crystal & space group & theory & result \\
\hline
SrCaY2O8 & Cm & MACE-MPA-0 (machine-learned potential) & GH 32.01 GPa; VRH Young's modulus 85.30 GPa; Poisson's ratio from the Hill-averaged bulk and shear moduli 0.333; polycrystalline P-wave velocity 5.606 km/s; speed of sound (shear waves, polycrystal) 2.808 km/s; ΘD (elastic) 382.1 K \\
Nb3MoCo3Al & P-6m2 & DFT (r2SCAN) & heat of formation 0.2 eV/atom \\